Calculated properties

At the SevenNet-l3i5 (machine-learned potential) level, O6 Pb3 Ti1 (No. 123) shows a volume of 14.3 Å³/atom.